Calculations on CaCuPtSi2 in I-4m2 ((001) plane strained biaxially by -1.2%) with DFT-r2SCAN (remark: without LO-TO splitting) yield a top zone-centre optical mode of 401 cm⁻¹.
With DFT-PBEsol, we obtain for Ni2CuAl3 in Cmmm (at 10 GPa) (remark: without LO-TO splitting) a top zone-centre optical mode of 380 cm⁻¹.
With DFT-PBEsol, we obtain for Ag2SbGaO4 in P-3m1 (remark: without LO-TO splitting) a top zone-centre optical mode of 632 cm⁻¹.
Calculations on GaAlNP in R3m (+0.5% biaxial strain in the (0001) plane) with DFT-PBEsol (remark: without LO-TO splitting) yield a top zone-centre optical mode of 666 cm⁻¹.
Calculations on Y2Co3Al in R-3m with PET-OMat-S (machine-learned potential) (remark: without LO-TO splitting) yield a top zone-centre optical mode of 356 cm⁻¹.
With DFT-PBEsol, we obtain for Al2B4N5Sb in R3 (remark: without LO-TO splitting) a top zone-centre optical mode of 1143 cm⁻¹.
Calculations on PbWF6 in Fm-3m with DFT-r2SCAN (remark: without LO-TO splitting) yield a top zone-centre optical mode of 610 cm⁻¹.
With DFT-PBEsol, we obtain for Ca2RhPt3 in R-3m (+2.25% shear strain between [1-100] and [0001]) (remark: without LO-TO splitting) a top zone-centre optical mode of 246 cm⁻¹.